Mg2Ge2P3As in C2 by r2SCAN meta-GGA => average volume per atom 22.7 Å³/atom
orthorhombic In4S3Si in Pmmm by v2-sregTM => electronic density of states near the Fermi level (within about 0.4 eV) 0.295 states/eV per atom
triclinic HfPbRb2Se4 in P-1, ordered, space group P-1 by r2SCAN meta-GGA => average volume per atom 30.3 Å³/atom
monoclinic Cu2MgSSiTe3 in Pc by DFT (PBEsol) => m_e* 0.15 m0
Ag4CuAuV2Te8 in I-4m2 by PBE0 => theoretical lowest direct bandgap 1.987 eV
orthorhombic CrEuSb3 in Pbcm by PBE+U => cell parameter a 13.79 Å, cell parameter along the b axis 6.257 Å, c 6.055 Å
orthorhombic Al3Ti2W in Amm2, +2.4% strain applied along the [001] axis by HSE06 hybrid DFT => electronic density of states near the Fermi level (within about 0.2 eV) 0.425 states/eV per atom
orthorhombic CaCuP2Sr in Cmc21 by DFT (PBEsol) => ΔH_f -0.86 eV/atom
tetragonal Hf5MnRh4 in P4/mmm by PET-OMat-S (machine-learned potential) => elastic constant C44 55.91 GPa, Hill-averaged Poisson ratio 0.371, speed of sound (longitudinal, polycrystalline) 4.272 km s⁻¹, aggregate shear-wave velocity V_S 1.935 km s⁻¹, elastic Debye temperature θ_D 252.5 K
tetragonal InS2Sb in P4/mmm by r2SCAN meta-GGA => ΔH_f -0.23 eV/atom
cubic AgTa3 in Pm-3n by SevenNet-0 (machine-learned potential) => speed of sound (longitudinal, polycrystalline) 3.855 km s⁻¹, aggregate shear-wave velocity V_S 1.572 km s⁻¹, elastic Debye temperature θ_D 201.1 K
tetragonal BeMgO2 in I-42d by mBJ => hole conductivity effective mass (directional harmonic mean) 1.367 m0
triclinic CH8N4O4Se in P-1 by r²SCAN+D3(BJ) (remark: doubtful) => hole conductivity effective mass (directional harmonic mean) 4.474 m0
cubic Cs3F6Y in Fm-3m by DFT (PBEsol) (remark: doubtful) => hole conductivity effective mass (directional harmonic mean) 1.324 m0
tetragonal CrLi3O8 in I-42m by PBEsol+SOC (remark: doubtful) => m_e* 2.67 m0
V4SSe6Te in Cm by rev-vdW-DF2 => average volume per atom 20.4 Å³/atom
tetragonal Cr7Ru in I4/mmm by DFT (PBEsol) => electronic density of states near the Fermi level (within about 0.2 eV) 1.007 states/eV per atom, spin polarization P close to the Fermi level 15.20 %, largest on-site spin moment 0.492 Bohr magnetons
orthorhombic CoF2MnO2 in Cmmm by r²SCAN+rVV10 (remark: not the ground state) => ΔH_f -2.03 eV/atom
Zr2MoGe2Si4 in C222 by PET-OMat-S (machine-learned potential) => bulk modulus B_0 132 GPa
tetragonal Co5Fe2MnPt2 in P4mm by PET-OMat-S (machine-learned potential) (remark: without LO-TO splitting) => ω_max(Γ) 283 1/cm
tetragonal NbO5Ta in P4/nmm by r²SCAN0 => theoretical band gap 5.18 eV
tetragonal AgFGeSe in P4/nmm by optB88-vdW => ΔH_f -0.85 eV/atom
tetragonal BiPd5Zn in P4/mmm, (001) in-plane biaxial strain of +1% by DFT (PBEsol) => average volume per atom 16.8 Å³/atom
trigonal Pt3S3Se7Ti2 in P3m1, strained +5.4% in shear between [11-20] and [1-100] by r²SCAN+D3(BJ) => average nearest-neighbor distance 2.463 Å, shortest Se–neighbor distance in the first coordination shell 2.467 Å, maximum distance from Se to its first-shell neighbors 2.626 Å